DFT results

Crystal  Symmetry  System  Method  Remark  Result
AuInO  Cmme, no. 67  -0.75% isotropic strain within the (001) plane  DFT-PBE  doubtful  density of states within about 0.2 eV of the Fermi level 0.071 states/eV per atom
ordered W0.5Mo0.5N  P-6m2, no. 187  -  DFT-r2SCAN  -  density of states within about 0.2 eV of the Fermi level 0.427 states/eV per atom
1T-CrSe2  -  -3% isotropic strain within the (0001) plane  DFT-r2SCAN  -  density of states within about 0.2 eV of the Fermi level 0.468 states/eV per atom; mean Fermi velocity 4.602 10⁵ m/s; spin polarisation near the Fermi level 58.12 %; largest spin moment on one atom 2.787 μB
Ni6Si2Ge  P-6  at 15 GPa  DFT (LDA)  -  density of states within about 0.2 eV of the Fermi level 0.375 states/eV per atom
AgMg  R-3m, no. 166  -  DFT-PBEsol  -  density of states within about 0.2 eV of the Fermi level 0.317 states/eV per atom; mean Fermi velocity 11.17 10⁵ m/s
PtSi  Pmmn, no. 59  -  DFT-r2SCAN  -  density of states within about 0.2 eV of the Fermi level 0.122 states/eV per atom
AlTaHfC  P-3m1, no. 164  uniaxially strained by -2.4% along [0001]  DFT-PBE  -  density of states within about 0.2 eV of the Fermi level 0.301 states/eV per atom; energy relative to the unstrained cell 6.987 meV/atom; uniaxial stress, positive in tension -5.992 GPa
HfZrN2  C2/m  -2.4% uniaxial strain along [010]  DFT-PBE  -  density of states within about 0.2 eV of the Fermi level 0.308 states/eV per atom; energy relative to the unstrained cell 7.661 meV/atom; uniaxial stress, positive in tension -8.802 GPa